Calculated properties

Formula  Method  Remark  Thermodynamic threshold (T = 0 K) [eV]
gas-phase dissociative ionization e⁻ + Si(OtBu)3 → Si(OtBu)2 + OtBu⁺ (rearranged) + 2 e⁻  PBE0-D3(BJ)//ωB97X-D3(BJ)  not checked against measurements  8.88
the gas-phase dissociative ionization e⁻ + TeHI → TeH⁺ + I + 2 e⁻  r2SCAN-D4//ωB97X-D3(BJ)  not checked against measurements  10.64
gas-phase dissociative ionization e⁻ + HfCp(OMe)3 → HfCp(OMe)2⁺ + OCH3 + 2 e⁻  B2GP-PLYP-D3(BJ)//ωB97X-D3(BJ)  not checked against measurements  10.51
dissociative electron attachment to gas-phase MoO2F yielding MoO2⁻ + F  r2SCAN-D4//ωB97X-D3(BJ)  not checked against measurements  3.97
gas-phase dissociative electron attachment e⁻ + BMeEt → BEt + CH3⁻  r2SCAN-D4//ωB97X-D3(BJ)  not checked against measurements  3.61
gas-phase ion-pair dissociation e⁻ + MoFCl2 → MoFCl⁺ + Cl⁻ + e⁻  ωB97M-V//ωB97X-D3(BJ)  not checked against measurements  9.21
Cl⁺ fragment ion production via e⁻ + CdCl2 → CdCl + Cl⁺ + 2e⁻ in the gas phase  r2SCAN-D4//ωB97X-D3(BJ)  not checked against measurements  16.88
gas-phase dissociative ionization e⁻ + MoCl2(OEt) → MoCl(OEt)⁺ + Cl + 2 e⁻  r2SCAN-D4//ωB97X-D3(BJ)  not checked against measurements  11.48